DFT results

With GGA-PBEsol, we obtain for BeTlCl3 (C2/m) a lowest optical phonon at the zone centre (negative if imaginary) of 27.23 cm⁻¹.
With DFT-LDA, we obtain for tetragonal HfTiN2 (I4_1/amd, No. 141) a lowest optical phonon at the zone centre (negative if imaginary) of 146.3 cm⁻¹.
With EAM (force field), we obtain for hexagonal Co2AgAl (P-6m2, No. 187) a lowest optical phonon at the zone centre (negative if imaginary) of 79.27 cm⁻¹.
With SevenNet-l3i5 (machine-learned potential), we obtain for triclinic Mg2CuAs2O8 (P-1, No. 2) a lowest optical phonon at the zone centre (negative if imaginary) of 112.0 cm⁻¹.